Calculated properties

According to HSE06, GaAlBP<sub>3</sub> (space group Cm) (in the unit cell of GaAlBAs<sub>3</sub>) has a B<sub>0</sub> of 60 GPa.

At the PBEsol+D3 level, MgAs2O6 (space group P-31m) shows a B<sub>0</sub> of 141 GPa.

According to r²SCAN, La2PtCuAl4 (space group Amm2) has a B<sub>0</sub> of 83 GPa.

According to MACE-MPA-0 (machine-learned potential), Cd3Be3Se2Te4 (space group Cm) has a B<sub>0</sub> of 51 GPa.